HfNbCSb in P63mc by DFT-r2SCAN => volume 16.6 Å³/atom
LaAuCuGa intermetallic in R3m by MACE-MPA-0 (machine-learned potential) => formation energy -0.51 eV/atom